Computed values

YNiSi3 (Cmmm) | DFT-r2SCAN | bulk modulus B: 128 GPa
LiMgIr2As (Cc) | DFT-r2SCAN | bulk modulus B: 101 GPa
Eu2Ru3IrAs4 (C222) | DFT-r2SCAN | bulk modulus B: 84 GPa
Nb | DFT-PBE | bulk modulus B: 171 GPa; vs measured: bulk modulus 171 GPa (isothermal, diamond anvil cell XRD)
Lu3Zn4 (I4/mmm) | DFT-r2SCAN | bulk modulus B: 74 GPa
Ba3Sc4O9 (R-3m) | DFT-r2SCAN | bulk modulus B: 131 GPa
Ta3V2WSi (Cmm2) | DFT-r2SCAN | bulk modulus B: 223 GPa